* clean rutile SnO2(110) surface, reaction Sn(acac)2* + Hacac(g) → Sn(acac)3* + H* (on O) at a top Sn atom (originally bonded to 5 O), 1.29 nm² cell: RPBE//r²SCAN+rVV10 (remark: not checked against measurements; a state may be metastable; crowded by its periodic images; sensitive to the slab's thickness) reaction energy of the ligand's uptake 1.24 eV
* the gas-phase dissociation SbEt → Sb + C2H5: B2GP-PLYP-D3(BJ)//ωB97X-D3(BJ) (remark: not checked against measurements) bond dissociation energy (BDE) at 0 K 1.88 eV
* reactant complex of the gas-phase oxidative addition RhCp + SiH2Cl2 → Rh(SiH2Cl)CpCl, triplet: ωB97X-D3(BJ) distance between the Si and Cl atoms whose bond is broken in the reaction 2.08 Å, Si-Cl Mayer bond order (bond broken by the reaction) 1.08, Rh-Si internuclear distance for the bond formed in going from reactants to products 2.29 Å, Mayer bond order of the Rh–Si bond formed in the reaction 0.84, Rh-Cl internuclear distance for the bond formed in going from reactants to products 3.39 Å, Mayer bond order of the Rh–Cl bond formed in the reaction 0.06
* glassy InGaZnO4, O atom (bonded to 2 In and 1 Ga; 3.98 Å from the defect) at an O vacancy (charge 0; the missing O was bonded to 1 In, 1 Ga and 2 Zn; nearest metals In at 1.7 Å, Ga at 1.7 Å, Zn at 2.4 Å, Zn at 2.8 Å and In at 3.6 Å): r2SCAN (remark: such values missed their lab check; a learned potential made the glass) C_Q (e²qQ/h) of ¹⁷O 4.60 MHz, quadrupolar asymmetry parameter ηQ 0.50
* baddeleyite-type HfO2, substitutional S on the O site (S_O), threefold O site, neutral, S relaxed off the site, 1e20 defects/cm³, averaged over directions: PBEsol (partly with r²SCAN force constants) + T-matrix and Boltzmann transport (remark: the same calculation in r2SCAN missed its lab check; the host's anharmonic force constants fit less well than usual) phonon heat conductivity at a temperature of 200 K 17.0 W/m·K, phonon heat conductivity at a temperature of 400 K 8.51 W/m·K, phonon heat conductivity at a temperature of 600 K 5.89 W/m·K
* CH3O* dissociation to HCHO* + H* at the (110) surface of molybdenum: harmonic transition-state theory on RPBE//rev-vdW-DF2 log10(k1/s⁻¹), forward step, T = 200 °C 4.0, log10(k1/s⁻¹), forward step, T = 300 °C 5.6, log10(k1/s⁻¹), forward step, T = 400 °C 6.6, log₁₀(k_−1/s⁻¹), reverse step, per site with θ = 1 for each reacting adsorbate, T = 300 °C 3.9
* intermediate of the gas-phase protolysis CoCp2 + HI → CoCpI + CpH, doublet, whose only reacting bonds are the old Co-C and the new H-C: ωB97X-D3(BJ) distance between the Co and C atoms whose bond is broken in the reaction 2.07 Å, Co-C Mayer bond order (bond broken by the reaction) 2.10, distance between the H and I atoms whose bond is broken in the reaction 2.34 Å, H-I Mayer bond order (bond broken by the reaction) 0.31, Co-I internuclear distance for the bond formed in going from reactants to products 4.16 Å, Mayer bond order of the Co–I bond formed in the reaction 0.06
* substitutional Ge impurity at a lattice site 4.6 Å beneath the (10-10) surface of Ru: RPBE on rescaled rev-vdW-DF2 geometries (remark: the same calculation in rev-vdW-DF2 missed its lab check on pure metals) substitution energy E_sub (Ge on the Ru site, elemental solid reference states) 0.30 eV
* bare NiAl (110) substrate, W atom (bonded to 6 F, and to Ni of the surface) of intact adsorbed WF6, coverage 1.08 per nm²: r²SCAN+rVV10 (remark: partly dissociated, with a bond stretched by over 18%; may be in another magnetic state; at best metastable, as a reacted form is lower) shortest W-F bond distance 1.85 Å, distance from W to its farthest bonded F neighbor 2.18 Å, distance from adsorbate W to the bonded surface Ni atom 2.41 Å, vertical offset Δz from the highest non-H atom of the pre-adsorption surface 2.1 Å
* diamond cubic Si in Fd-3m, S-Ni pair (S_Si–Ni_i), net spin 0 μB at charge +2 and 1 μB at charge +1: DD-r²SCAN + one-dimensional multiphonon theory with HSE06 coupling (remark: other routes probably dominate; such values missed their lab check badly, and real capture can be far faster) direct multiphonon hole capture cross-section at 300 K, charge state +1 1.9e-19 cm²
* two-atom system of uncharged Cd and Ta in free space, lowest electronic state found, relative to the separate atoms: scalar-relativistic LDA (remark: not checked against measurements; lacks spin-orbit coupling, which matters here) pair potential V(r) at r = 1.1 Å 160.9 eV, pair potential V(r) at r = 1.2 Å 103.7 eV, pair potential V(r) at r = 1.3 Å 67.59 eV, pair potential V(r) at r = 1.4 Å 44.33 eV, pair potential V(r) at r = 1.5 Å 29.20 eV, pair potential V(r) at r = 1.6 Å 19.28 eV
* Mg adatom on free-standing monovacancy graphene (one C atom missing), at the transition state for passing through: r²SCAN+rVV10 atom-to-midplane distance of the sheet 0.00 Å, q_Bader(Mg) 1.62 e, Hirshfeld magnetic moment of Mg 0.12 μ_B, net spin moment 2 μ_B, r_min(Mg–C) 1.84 Å, E_def of the sheet 2.99 eV
* a-SiO2 with a surface OH coverage of 4.1 per nm², C6H6 adsorbed, 1.45 nm² cell, gas at 10 Pa: transition-state theory on HSE06-D3(BJ)//r²SCAN+rVV10 (remark: not checked against measurements; one patch of a glass that a learned potential made; the slab has a lower form) base-10 logarithm of the equilibrium fractional coverage of the intact adsorbate at 250 °C, without reactions -4.2
* zinc-blende InSb, interstitial Zn (Zn_i), with the pure elements as reservoirs: r²SCAN+rVV10 with HSE06 band edges (remark: an unsure finite-size correction; a lower state may be missing; not checked against measurements) energy of defect formation with the Fermi level at the gap centre 1.23 eV, lowest-formation-energy charge state at midgap 2 e
* CH2CHCO adsorbed on Rh(111): rev-vdW-DF2 (remark: this method missed its lab check) formation energy (gas-phase references: CH4, H2O, H2) 2.73 eV
* two-atom system of uncharged He and N in free space, lowest electronic state found, positive if the N end is positive: scalar-relativistic r²SCAN dipole moment μ at an interatomic distance of 2 Å -0.17 D, dipole moment μ at an interatomic distance of 2.2 Å -0.10 D, dipole moment μ at an interatomic distance of 2.4 Å -0.06 D, dipole moment μ at an interatomic distance of 2.6 Å -0.03 D